First-principles data

ordered In0.25Ga0.75Sb (space group P-43m), hydrogen interstitial (H_i) | r²SCAN+rVV10, against HSE06's band edges | deepest defect energy level (above the VBM or below the CBM, whichever is closer) 0.17 eV | donor level below the CBM 0.17 eV | acceptor ionization energy 0.36 eV | formation energy of H_i⁺ at the VBM 1.64 eV
SrSn3O7 (space group P-1) | r2SCAN | computed electronic band gap 1.4 eV